r²SCAN run on MgTi3O6 in R-3, No. 148 finished: G = 92 GPa, E-modulus = 238 GPa
r²SCAN run on LiLuScTaO6 in Pc, No. 7 finished: G = 69 GPa, E-modulus = 179 GPa
r²SCAN run on Mn2VO5 in C2/c, No. 15 finished: G = 53 GPa, E-modulus = 137 GPa
GGA-PBEsol run on LiTi2Fe2Rh4Ga3 in P-3m1, No. 164 finished: G = 98 GPa, E-modulus = 252 GPa
r2SCAN+rVV10 run on YPdAs in Pnma, No. 62 finished: G = 58 GPa, E-modulus = 150 GPa
r²SCAN run on YCo3Cu2 in P6/mmm, No. 191 finished: G = 56 GPa, E-modulus = 146 GPa
r²SCAN run on Cr4NiGa3 in P-4m2, No. 115 finished: G = 59 GPa, E-modulus = 149 GPa
r²SCAN run on FeNi2Pt2 in P4/m, No. 83 finished: G = 85 GPa, E-modulus = 226 GPa
r²SCAN run on FeGe2 in Fm-3m, No. 225 finished: G = 26 GPa, E-modulus = 71 GPa
r2SCAN+U run on Y4Cu3WO12 in P21212 finished: G = 62 GPa, E-modulus = 161 GPa
r2SCAN+U run on MgNiO2 in Pnnm, No. 58 finished: G = 108 GPa, E-modulus = 272 GPa
r2SCAN+U run on Mn3Ti2TcO9 in P3c1 finished: G = 79 GPa, E-modulus = 208 GPa
r2SCAN+U run on Li10Ni4GeO11 in P-1 finished: G = 35 GPa, E-modulus = 95 GPa
r2SCAN+rVV10 run on BiCuP2Se6 in R-3, No. 148 finished: G = 15 GPa, E-modulus = 37 GPa
r²SCAN run on TiMnB4 in Pbam finished: G = 192 GPa, E-modulus = 455 GPa
r²SCAN run on Y3Fe4Ge2Si4 in Cmmm, No. 65 finished: G = 63 GPa, E-modulus = 157 GPa
r²SCAN run on CoNi3Si8 in Pm-3m, No. 221 finished: G = 86 GPa, E-modulus = 221 GPa
r2SCAN+U run on YCu6O8 in Fm-3m, No. 225 finished: G = 45 GPa, E-modulus = 123 GPa
r2SCAN+rVV10 run on BaPbGe in P2/m finished: G = 23 GPa, E-modulus = 59 GPa
r²SCAN run on Ta2Ru3 in C2/m, No. 12 finished: G = 122 GPa, E-modulus = 319 GPa
r²SCAN run on Ni13Pt2 in P-1, No. 2 finished: G = 84 GPa, E-modulus = 221 GPa
r²SCAN run on orthorhombic FeB4 finished: G = 206 GPa, E-modulus = 497 GPa
r2SCAN+rVV10 run on LiMgCdAlTe4 in I-4, No. 82 finished: G = 14 GPa, E-modulus = 37 GPa
r²SCAN run on Sr2FeH6 in Fm-3m, No. 225 finished: G = 37 GPa, E-modulus = 92 GPa